Simulation summary

Task: estimate the the study of doping limits (r²SCAN, against HSE06's band edges) result for AgCdGaSe3 (Cm).
Answer: depth of the n-type pinning level below the bottom of the conduction band -0.12 eV and p-type doping limit above the VBM 0.05 eV

Q: What does r²SCAN give for HfAs2 (Pnma)?
A: The E_form of the lowest-energy stoichiometric antisite pair is 3.21 eV.

Task: estimate the r²SCAN result for CuTaO3(10-14) (R-3c).
Answer: surface formation energy 0.94 J m⁻²

Q: What does r²SCANh give for Ge2Te3 (P-3)?
A: The calculated energy gap is 2.06 eV.

Task: estimate the r²SCAN+rVV10 result for HgCd2Te2S (Cmc2_1).
Answer: formation enthalpy -0.43 eV atom⁻¹

Q: What does r²SCAN give for neutral v_{Ca} in Ca6SnO8 (Fm-3m) (Ca-rich)?
A: The E_form is 9.60 eV.

Task: estimate the r²SCAN result for HoSbO4 (P-1) (remark: 4f levels left out).
Answer: calculated energy gap 3.23 eV

Task: estimate the r²SCAN+rVV10 result for Ag2HgGeTe2S2(111) (Fmm2).
Answer: surface formation energy 0.33 J m⁻²

Q: What does r²SCAN give for CuAl7Ti8N16(10-3) (P-1)?
A: The WF is 2.89 eV.

Task: estimate the HSE06 result for neutral v_{O} in Ca5Ge3O11 (C2/m).
Answer: net magnetic moment of the vacancy supercell relative to the pristine supercell 0.00 μ_B

Q: What does the study of doping limits (r²SCAN, against HSE06's band edges) give for BeZnSi2As4 (I-4)?
A: The depth of the n-type pinning level below the bottom of the conduction band is 0.394 eV and the p-type doping limit above the VBM is -0.22 eV.

Task: estimate the r²SCAN result for N_{i} in HfTi2N4 (Cmcm).
Answer: volume change on inserting one N atom 8.8 Å³ and change in the cell's net magnetic moment due to a single nitrogen interstitial 0.00 μ_B